Simulation summary

HSE06 predicts that near-interfacial V_O defect with one H atom added, a-Al2O3 on a-In3GaZn2O8 (at a depth of 0.4 Å in amorphous Al2O3 from interface 2) (remark: one site in one model; shallow levels aren't counted; the passivant doesn't stay bonded at the defect; a nearby site is lower; a lower state of another sort isn't counted; includes a wider rearrangement of the stack; its depth differs with its charge) has a most stable defect charge state with the Fermi energy at the amorphous In3GaZn2O8 valence-band edge of 3 e and a stable charge q with the Fermi energy at the amorphous In3GaZn2O8 conduction-band edge of 1 e.
HSE06 predicts that oxygen vacancy near the a-HfO2/a-In3GaZn2O8 interface (a-In3GaZn2O8 side, 1.7 Å from interface 1, local coordination 1 Ga + 2 In + 1 Zn) (remark: one site in one model; shallow levels aren't counted; a nearby site is lower; a lower state of another sort isn't counted; a lower structure may be missing) has a most stable defect charge state with the Fermi energy at the amorphous In3GaZn2O8 valence-band edge of 2 e and a stable charge q with the Fermi energy at the amorphous In3GaZn2O8 conduction-band edge of 0.00 e.